r2SCAN+U gives BaSrCrO4 [P21/m] a mean Bader atomic volume of barium of 25.2 Å3, a mean Bader atomic volume of strontium of 16.9 Å3, a mean Bader atomic volume of chromium of 8.1 Å3 and a mean Bader atomic volume of oxygen of 17.1 Å3.
r2SCAN+U gives Mg30ZnFeO32 [P4/mmm] a mean Bader atomic volume of magnesium of 4.5 Å3, a mean Bader atomic volume of zinc of 8.5 Å3, a mean Bader atomic volume of iron of 9.0 Å3 and a mean Bader atomic volume of oxygen of 14.0 Å3.
r2SCAN+rVV10 gives C18H10Cl2CuN4 [P-1] a mean Bader atomic volume of copper of 11.6 Å3, a mean Bader atomic volume of carbon of 9.6 Å3, a mean Bader atomic volume of nitrogen of 14.4 Å3, a mean Bader atomic volume of hydrogen of 6.5 Å3 and a mean Bader atomic volume of chlorine of 29.1 Å3.
r2SCAN+U predicts that AgCd2CoF8 [Cmmm] has a mean Bader atomic volume of silver of 17.2 Å3, a mean Bader atomic volume of cadmium of 14.5 Å3, a mean Bader atomic volume of cobalt of 8.3 Å3 and a mean Bader atomic volume of fluorine of 14.4 Å3.
r2SCAN+U+rVV10 predicts that Mo3SeCl7 [P3m1] has a mean Bader atomic volume of molybdenum of 14.6 Å3, a mean Bader atomic volume of selenium of 29.5 Å3 and a mean Bader atomic volume of chlorine of 28.1 Å3.
r²SCAN predicts that Ni5RhPt4 [P4/mmm] has a mean Bader atomic volume of nickel of 10.0 Å3, a mean Bader atomic volume of rhodium of 14.7 Å3 and a mean Bader atomic volume of platinum of 16.3 Å3.
r²SCAN gives Sc2IrGe2 [P4/mbm] a mean Bader atomic volume of scandium of 11.2 Å3, a mean Bader atomic volume of iridium of 25.2 Å3 and a mean Bader atomic volume of germanium of 19.5 Å3.
r²SCAN gives Ca6Al3Si8N18 [P1] a mean Bader atomic volume of calcium of 12.3 Å3, a mean Bader atomic volume of aluminum of 3.8 Å3, a mean Bader atomic volume of silicon of 3.3 Å3 and a mean Bader atomic volume of nitrogen of 16.9 Å3.
r2SCAN+rVV10 gives Ba4RhI4 [C2/m] a mean Bader atomic volume of barium of 30.3 Å3, a mean Bader atomic volume of rhodium of 43.4 Å3 and a mean Bader atomic volume of iodine of 55.6 Å3.
r2SCAN+rVV10 gives NiPtS4 [C2/m] a mean Bader atomic volume of nickel of 9.4 Å3, a mean Bader atomic volume of platinum of 15.7 Å3 and a mean Bader atomic volume of sulfur of 19.6 Å3.
r²SCAN predicts that LaCoAl4 [Pmma] has a mean Bader atomic volume of lanthanum of 23.0 Å3, a mean Bader atomic volume of cobalt of 30.3 Å3 and a mean Bader atomic volume of aluminum of 13.8 Å3.
r²SCAN gives Sc2ZrCo [P4/mmm] a mean Bader atomic volume of scandium of 12.6 Å3, a mean Bader atomic volume of zirconium of 29.8 Å3 and a mean Bader atomic volume of cobalt of 23.9 Å3.
r²SCAN predicts that ScCo3Ga2 [P6/mmm] has a mean Bader atomic volume of scandium of 11.5 Å3, a mean Bader atomic volume of cobalt of 14.2 Å3 and a mean Bader atomic volume of gallium of 15.1 Å3.
r²SCAN predicts that BaCaBiSbO6 [P222] has a mean Bader atomic volume of barium of 22.7 Å3, a mean Bader atomic volume of calcium of 12.9 Å3, a mean Bader atomic volume of bismuth of 17.0 Å3, a mean Bader atomic volume of antimony of 9.1 Å3 and a mean Bader atomic volume of oxygen of 14.5 Å3.
r²SCAN predicts that chromium disulfide (CrS2) [Fd-3m] has a mean Bader atomic volume of chromium of 9.1 Å3 and a mean Bader atomic volume of sulfur of 22.8 Å3.
r²SCAN predicts that ZrTiMo [Imma] has a mean Bader atomic volume of zirconium of 17.4 Å3, a mean Bader atomic volume of titanium of 13.6 Å3 and a mean Bader atomic volume of molybdenum of 24.4 Å3.
r²SCAN predicts that pseudowollastonite-type strontium germanate has a mean Bader atomic volume of strontium of 17.2 Å3, a mean Bader atomic volume of germanium of 8.8 Å3 and a mean Bader atomic volume of oxygen of 17.6 Å3.
r²SCAN gives CrRuIrAl [F-43m] a mean Bader atomic volume of chromium of 9.1 Å3, a mean Bader atomic volume of ruthenium of 17.9 Å3, a mean Bader atomic volume of iridium of 21.8 Å3 and a mean Bader atomic volume of aluminum of 4.7 Å3.
r²SCAN predicts that Ga3Bi [P4mm] has a mean Bader atomic volume of gallium of 20.0 Å3 and a mean Bader atomic volume of bismuth of 30.6 Å3.
r²SCAN gives ScRh2Ga [P4/mmm] a mean Bader atomic volume of scandium of 9.3 Å3, a mean Bader atomic volume of rhodium of 18.4 Å3 and a mean Bader atomic volume of gallium of 13.0 Å3.
r2SCAN+U predicts that RbMn(NO2)3 [R3] has a mean Bader atomic volume of rubidium of 24.0 Å3, a mean Bader atomic volume of manganese of 10.6 Å3, a mean Bader atomic volume of nitrogen of 8.8 Å3 and a mean Bader atomic volume of oxygen of 13.7 Å3.
r2SCAN+rVV10 gives calcium monofluoride (CaF) [P4/nmm] a mean Bader atomic volume of calcium of 25.9 Å3 and a mean Bader atomic volume of fluorine of 14.9 Å3.
r²SCAN predicts that YCo4Al [P-6m2] has a mean Bader atomic volume of yttrium of 14.7 Å3, a mean Bader atomic volume of cobalt of 15.8 Å3 and a mean Bader atomic volume of aluminum of 7.7 Å3.
r²SCAN predicts that Ca2NiPt4Sb3 [P-4m2] has a mean Bader atomic volume of calcium of 14.4 Å3, a mean Bader atomic volume of nickel of 14.7 Å3, a mean Bader atomic volume of platinum of 25.4 Å3 and a mean Bader atomic volume of antimony of 22.0 Å3.